| Crystal | Case | Functional | Remark | Result |
|---|---|---|---|---|
| SiOCH, modeled as methylated amorphous SiO2 with 2.8 Si-CH3 and 1.4 OH per nm² | reaction O-[C3H9Si]* + TaCl5 → O-TaCl4* + [C3H9Si]Cl at a full inhibitor layer of (dimethylamino)trimethylsilane (bound by SiMe3(NMe2) + H* → SiC3H9* + C2H7N; 0.7 per nm²), A = 1.45 nm² per cell | r2SCAN+rVV10 | not checked against measurements; one patch of a glass that a learned potential made; the slab may have a lower form | transition-state energy relative to the separated reactants 1.18 eV; E_a from the adsorbed state 1.70 eV; energy of the adsorbed products relative to the separated reactants -0.73 eV; reaction energy from the separated reactants to the separated products -0.18 eV |
| bare Ru(0001) | reaction [C5H14NSi]* + Ru(acac)2(CO)2 → acac* + [C5H14NSi]Ru(acac)(CO)2* (Ru(acac)2(CO)2 = bis(acetylacetonato)dicarbonylruthenium) at a full inhibitor layer of (dimethylamino)trimethylsilane (bound by SiMe3(NMe2) → SiC5H14N* + ½ H2; 1.9 per nm²), 1.57 nm² cell | r2SCAN+rVV10 | not checked against measurements; from a constrained structure, not a true saddle | transition-state energy relative to the separated reactants 3.30 eV; E_a from the adsorbed state 4.82 eV |